Q: What does r2SCAN meta-GGA give for a vacancy of N next to interstitial H in beta-Si3N4 in P63/m (charge -2, on the N site with 3 Si at 1.73 to 1.74 Å) (remark: such values missed their lab check)?
A: The initial-state N 1s binding-energy shift from the perfect crystal (one atom 3.5 Å from the defect's centre) is -0.81 eV.